{"formula": "zirconium mononitride", "sg": "Fm-3m, cubic", "case": "pure shear stress on the (001) plane in the [110] direction", "xc": "DFT-r2SCAN", "energy increase ΔE relative to the unsheared crystal at 1.4% shear strain [meV atom⁻¹]": 0.9, "energy increase ΔE relative to the unsheared crystal at 3.5% shear strain [meV atom⁻¹]": 5.9, "energy increase ΔE relative to the unsheared crystal at 7% shear strain [meV atom⁻¹]": 23.6, "energy increase ΔE relative to the unsheared crystal at 10.5% shear strain [meV atom⁻¹]": 53.8, "energy increase ΔE relative to the unsheared crystal at 14% shear strain [meV atom⁻¹]": 96.6, "energy increase ΔE relative to the unsheared crystal at 17.5% shear strain [meV atom⁻¹]": 151.5}
{"formula": "gas-phase dissociative ionization e⁻ + Ga(vinyl)3 → Ga(vinyl)2 + C2H3⁺ + 2 e⁻", "xc": "ωB97M-V//ωB97X-D3(BJ)", "remark": "not checked against measurements", "thermochemical threshold at 0 K [eV]": 12.10}
{"formula": "the aqueous cleavage of the Si-Si bond of SiH2(SiH3)-SiH3 (a cluster model of silicon) by F⁻", "case": "3 further explicit waters, etchant at 1 mol/L, associative path", "xc": "DLPNO-CCSD(T)/CBS//B3LYP-D4 plus ωB97M-V/SMD solvation", "remark": "this method missed its lab check; rough, as its top isn't a saddle", "Gibbs free energy of activation ΔG‡ at 25 °C for the greatest climb from the reactants or any previously reached minimum [kJ/mol]": 110.4, "lg(k/s⁻¹) per bond from Eyring theory at 25 °C and c(etchant) = 1 mol/L": -6.5}
{"formula": "one Sn atom on free-standing pristine monolayer 1T-HfS2", "xc": "r2SCAN+rVV10", "remark": "this method missed its lab check; may not be converged", "binding strength at the deepest site, measured from the isolated atom (positive if bound) [eV]": 1.94, "energy at the penetration transition state, referenced to the free atom [eV]": 2.40, "energy change on moving one Sn atom from the bulk to its most stable site [eV]": 1.45, "ΔE_TS for passing through the sheet (ref. bulk Sn) [eV]": 5.79}
{"formula": "F-substituted 4H-SiC(0001):OH (initially one OH per top-layer Si, 3.1 OH nm⁻² replaced)", "case": "reaction OH(surface) + HF(g) → F(surface) + H2O(g), surface area of 0.98 nm² per cell", "xc": "RPBE//r2SCAN+rVV10", "remark": "r2SCAN+rVV10 missed its lab check on metals; on the hexagonally stacked one of this polytype's two terraces; the starting surface has a lower form", "mean reaction energy between zero coverage and this coverage [eV]": -0.35, "incremental reaction energy, averaged from 1.0 per nm² up to this coverage [eV]": -0.38}
{"formula": "first intermediate in the aqueous cleavage of the Si-O bond of Si(OH)3-OAl(OH)2(H2O) (a cluster model of a silicate of Al) by water (helped by H3PO4)", "case": "3 further explicit waters, etchant at 1 mol/L, associative path; at this point: adduct", "xc": "B3LYP-D4/C-PCM", "interatomic distance r(Si-O) for the bond to the departing group [Å]": 1.612}
{"formula": "TaRh2", "sg": "Pnma, orthorhombic", "case": "structure optimized with r2SCAN, axes chosen so that c > a > b", "xc": "r2SCAN + spin-orbit coupling", "Sharvin conductance per unit area through the (001) plane [×10¹⁵ S/m²]": 0.330, "Sharvin conductance per unit area through the (100) plane [×10¹⁵ S/m²]": 0.248, "Sharvin conductance per unit area through the (010) plane [×10¹⁵ S/m²]": 0.286, "Sharvin conductance per unit area through the (110) plane [×10¹⁵ S/m²]": 0.272, "Sharvin conductance per unit area through the (101) plane [×10¹⁵ S/m²]": 0.273, "Sharvin conductance per unit area through the (011) plane [×10¹⁵ S/m²]": 0.292}
{"formula": "GaN (wurtzite), Mg content 6.25% and Mo content 2.08% of cation sites", "case": "zero pressure, one Ga44Mg3MoN48 SQS", "xc": "r2SCAN+rVV10", "mean Z*_⊥(Ga), perpendicular to c [e]": 2.66, "average Born effective charge of Ga along the c axis [e]": 2.78, "mean Z*_⊥(Mg), perpendicular to c [e]": 1.84, "average Born effective charge of Mg along the c axis [e]": 2.08, "mean Z*_⊥(Mo), perpendicular to c [e]": 3.43, "average Born effective charge of Mo along the c axis [e]": 4.48}
{"formula": "Pca2_1 HfO2 (001) slab in vacuum (8 cation layers)", "case": "c-axis polarization, per 26 Å² cell: 1 extra OH⁻ on the positive side, 1 extra H⁺ on the negative side", "xc": "r2SCAN+rVV10", "remark": "not checked against measurements", "σ_surf along the 5.01 Å cell vector (tension-positive convention) [N/m]": 2.08, "surface stress component perpendicular to the 5.01 Å axis (positive in tension) [N/m]": -0.44, "surface shear stress magnitude along the 5.01 Å cell vector [N/m]": 2.67}
{"formula": "2H-MoSe2 (space group P63/mmc) doped with 2.0×10²¹ cm⁻³ nitrogen occupying 6.25% of the selenium sites", "case": "neutral dopants periodically arranged in the layered bulk, cell fixed to the undoped r2SCAN+rVV10 one, spin-orbit interaction omitted", "xc": "LAK on r2SCAN+rVV10 geometries", "remark": "not checked against measurements; its carriers are neither clearly free nor bound", "doping-induced energy shift of the bottom level of the split CB edge manifold [eV]": 0.087, "fraction of conduction-band-edge spectral weight in the lowest of the split levels [%]": 46, "ΔE of the second-lowest split CBM level (doped minus undoped) [eV]": 0.217, "spectral weight of the second-lowest sublevel of the split CBM [%]": 17, "shift of the third-lowest component of the split CBM relative to the undoped CBM [eV]": 0.340, "spectral weight of the third-lowest level into which the conduction band edge splits [%]": 14}
{"formula": "reactant complex of the gas-phase reaction Mo(MeCp)(CO)2(NO) + Si(OH)4 → Mo(OSi(OH)3)(CO)2(NO) + MeCpH", "case": "singlet; second reactant: a molecular model of a silanol, in a model with no Si-H; surface modeled: silica; MeCpH: 1-methylcyclopentadiene", "xc": "PW6B95-D3(BJ)//ωB97X-D3(BJ)", "remark": "not checked against measurements", "enthalpy relative to the separated reactants at 298 K [kJ/mol]": -26.8}
{"formula": "an O vacancy near the interface of amorphous HfO2 on amorphous InGaZnO4", "case": "2.0 Å into the amorphous InGaZnO4 from interface 2, total charge 0, reaction: the O vacancy + H2 → 2 H on its cations", "xc": "RPBE", "remark": "one path at one site in one model; not checked against measurements", "E_a,fwd [eV]": 0.89, "reverse barrier [eV]": 0.94, "ΔE_rxn [eV]": -0.05}
{"formula": "a-SiO2 with an OH site density of 4.1 sites/nm²", "case": "reaction O-H* + MoO2Cl2 → O-MoO2Cl* + HCl at a full inhibitor layer of pivalic acid (bound by tBuCOOH + OH* → C5H9O2* + H2O; 2.8 per nm²), less one molecule per cell,, 1.45 nm² supercell, gas pressure 10 Pa", "xc": "transition-state theory on rev-vdW-DF2//r2SCAN+rVV10", "remark": "not checked against measurements; one patch of a glass that a learned potential made; the slab has a lower form; with estimated vibrations", "log₁₀ of the net reaction rate per surface site (s⁻¹) at 250 °C, side reactions ignored": -3.3, "log₁₀ of the net reaction rate per surface site (s⁻¹) at 400 °C, side reactions ignored": -2.8, "log₁₀ of the net reaction rate per surface site (s⁻¹) at 550 °C, side reactions ignored": -2.5}
{"formula": "BN adsorbed on RhSi(011) (MnP type, b < a < c setting) with Si termination", "xc": "optB88-vdW//rev-vdW-DF2", "remark": "the same calculation in rev-vdW-DF2 missed its lab check", "formation energy referenced to gas-phase BH3, NH3 and H2 [eV]": -0.46}
{"formula": "YAuIn", "sg": "P-62m, hexagonal", "case": "r2SCAN-optimized geometry", "xc": "DFT-PBEsol", "Sharvin conductance per unit area through the (0001) plane [×10¹⁵ S/m²]": 0.504, "Sharvin conductance per unit area through the (10-10) plane [×10¹⁵ S/m²]": 0.159, "Sharvin conductance per unit area through the (11-20) plane [×10¹⁵ S/m²]": 0.155, "Sharvin conductance per unit area through the (10-11) plane [×10¹⁵ S/m²]": 0.455}
{"formula": "SiH2(ads) → SiH(ads) + H(ads) on Si-terminated NiSi2(111)", "xc": "optB88-vdW//rev-vdW-DF2", "remark": "not checked against measurements", "ΔE_r (each adsorbed species calculated separately) [eV]": -0.12}
{"formula": "zinc(II) selenide", "sg": "F-43m, cubic", "case": "(110) antiphase boundary, translated parallel to the fault from the ideal position, stretched 2% along both in-plane axes", "xc": "HSE06 on r2SCAN geometries", "remark": "not checked against measurements", "planar fault energy [mJ/m²]": 1876}
{"formula": "gas-phase dissociative electron attachment e⁻ + InCl3(NMe3) → InCl3⁻ + NMe3", "xc": "PBE0-D3(BJ)//ωB97X-D3(BJ)", "remark": "not checked against measurements", "thermochemical threshold at 0 K [eV]": -0.92}
{"formula": "non-crystalline In-Ga oxide of metal composition In:Ga = 1:1", "case": "O atom (neighbours Ga at 1.89 Å (which has 4 O), In at 2.08 Å (4 O), In at 2.18 Å (5 O); 2.12 Å from the defect) at an O vacancy (charge +2; the missing O was bonded to 2 In and 1 Ga; nearest metals In at 2.2 Å, In at 2.4 Å, Ga at 2.8 Å, Ga at 3.1 Å and Ga at 3.4 Å)", "xc": "HSE06 on r2SCAN geometries", "remark": "such values missed their lab check; a learned potential made the glass; includes a lasting rearrangement of the glass", "¹⁷O quadrupolar coupling constant C_Q [MHz]": 5.80, "quadrupolar asymmetry parameter η_Q": 0.60}
{"formula": "reaction of HCl with Si(OH)2F–OSi(OH)3 (model compound for SiO2) that cleaves the Si–O linkage in aqueous solution", "case": "microsolvated by 3 additional H2O, c(preassociated etchant) = 1 mol/L, associative path", "xc": "PBE0-D3(BJ)/SMD//B3LYP-D4", "remark": "this method missed its lab check; the change with temperature is unreliable", "log10(k_Eyring/s⁻¹) per bond at 80 °C with 1 mol/L pre-associated etchant": -1.2}
{"formula": "SiBrCH3* → CH3* + SiBr* on the Si-terminated C49-TiSi2(021) surface (a < c < b)", "xc": "rev-vdW-DF2", "remark": "not checked against measurements", "ΔE_r (each adsorbed species calculated separately) [eV]": -0.45}
{"formula": "amorphous In-Ga-Zn oxide (In:Ga:Zn = 4:1:1)", "case": "O atom (bonded to 4 In at 2.11 to 2.31 Å), defect-free, quenched sample 2", "xc": "DFT-r2SCAN", "remark": "such values missed their lab check; a learned potential made the glass", "¹⁷O quadrupolar coupling constant C_Q [MHz]": -2.31, "quadrupolar asymmetry parameter η_Q": 0.75}
{"formula": "hexagonal lanthanum(III) oxide", "case": "C_O–V_O complex, in the most stable geometry along its diffusion pathway", "xc": "DFT-PBEsol", "remark": "a rival form or path lies close; not checked against measurements", "lowest eigenvalue of the elastic dipole tensor in charge state 0 (positive for lattice expansion) [eV]": 2.8, "intermediate eigenvalue of the elastic dipole tensor in charge state 0 (positive for lattice expansion) [eV]": 6.6, "largest principal value of the elastic dipole tensor in charge state 0 (positive for lattice expansion) [eV]": 8.0}
{"formula": "second intermediate in the aqueous cleavage of the Al-O bond of Al(OH)2(H2O)-OSi(OH)3 (a cluster model of a silicate of Al) by HF2⁻", "case": "3 further explicit waters, etchant at 1 mol/L, a path on which the metal first binds the new group; at this point: with the bond whole and a new group other than water on the metal", "xc": "B3LYP-D4/C-PCM", "interatomic distance r(Al-O) for the bond to the departing group [Å]": 1.734}
{"formula": "bond scission of adsorbed SiHF that gives SiH* and F* on tungsten (110)", "xc": "rev-vdW-DF2", "remark": "this method missed its lab check", "activation energy from the adsorbed reactant [eV]": 0.81}
{"formula": "Al2La", "sg": "Fd-3m, cubic", "case": "exchange of a host Al atom with a neighboring Al vacancy, 2.88 Å hop along (0, 0.25, 0.25) in fractional coordinates", "xc": "LAK + a wind-force scattering model", "remark": "the same calculation in r2SCAN missed its lab check; its sign is often wrong in transition metals", "electromigration wind-force coefficient K, Z*_wind × ρ, with j parallel to the jump vector (negative = force in the direction of electron flow) [uOhm cm]": -173}
{"formula": "GeH(GeH3)2-H oxidation at the Ge-H bond (Ge cluster model, oxidant: H2O2, solvent: water)", "case": "1 further explicit water, etchant at 1 mol/L, one-step oxidation", "xc": "LC-ωPBE-D3(BJ)/SMD//B3LYP-D4", "remark": "this method missed its lab check; B3LYP-D4 and ωB97M-V disagree, so the saddle may be misplaced; ωB97M-V's barriers for Ge and SiGe are far above those from measured etch rates", "Gibbs free energy of activation ΔG‡ at 25 °C for the greatest climb from the reactants or any previously reached minimum [kJ/mol]": 187.6, "lg(k/s⁻¹) per bond from Eyring theory at 25 °C and c(etchant) = 1 mol/L": -20.1}
{"formula": "Ag substituting for one Ti atom at a depth of 1.3 Å in Al-terminated γ-TiAl(110)", "case": "indexed on the four-atom unit cell", "xc": "rev-vdW-DF2", "Ag height above the topmost atoms of the clean surface [Å]": -0.90, "off-center displacement of Ag [Å]": 0.41, "closest silver–aluminum contact distance [Å]": 2.68, "closest silver–titanium contact distance [Å]": 2.86, "Bader charge of the silver atom [e]": -1.30, "largest shift in a host atom's position [Å]": 0.10}
{"formula": "bare Ru(0001)", "case": "Ru atom (bonded to 8 C) of intact adsorbed RuCpEt(CO)2, coverage 0.99 per nm²", "xc": "PBEsol ΔSCF on r2SCAN+rVV10 geometries", "remark": "its lab check passed, but had no case like this; at best metastable, as a reacted form is lower; less sure for a transition metal in a compound", "Ru 3d5/2 core-electron binding energy (CEBE) from E_F on a scale anchored to one measured line [eV]": 280.54, "XPS chemical shift of Ru 3d5/2 from the substrate component [eV]": 0.55}
{"formula": "glassy InGaZnO4", "case": "O atom (bonded to 1 In, 1 Ga and 2 Zn; 3.96 Å from the defect) at an O vacancy holding one H (charge -1; as H on metal; the missing O was bonded to 3 In and 1 Ga; nearest metals In at 2.1 Å, In at 2.3 Å, Ga at 2.4 Å, In at 2.6 Å and Ga at 3.7 Å)", "xc": "LAK on r2SCAN geometries", "remark": "such values missed their lab check; a learned potential made the glass; metals trap two of the electrons, and in HSE06 such forms are almost never as stable as charge +1; the sign means little, as η is near 1", "¹⁷O quadrupolar coupling constant C_Q [MHz]": -2.19}
{"formula": "polar orthorhombic (Pca21) HfO2 with Ce on 6.25% of the cation sites", "case": "clamped to the polar phase's (001) plane at -3% biaxial strain, in its own lowest orientation, one quasi-random Hf30Ce2O64 cell", "xc": "r2SCAN+rVV10", "Ce effective coordination number": 6.6, "mean Ce bond length [Å]": 2.248, "Hf effective coordination number": 6.8, "mean Hf bond length [Å]": 2.125, "O effective coordination number": 3.4, "mean O bond length [Å]": 2.129}
{"formula": "SiBr3I adsorbed on Mo/Si-terminated tetragonal MoSi2(110)", "xc": "rev-vdW-DF2", "remark": "this method missed its lab check on binding energies", "harmonic Gibbs free energy of adsorption at 10 Pa and 200 °C [eV]": -1.43, "harmonic Gibbs free energy of adsorption at 10 Pa and 300 °C [eV]": -1.17, "harmonic Gibbs free energy of adsorption at 10 Pa and 400 °C [eV]": -0.91}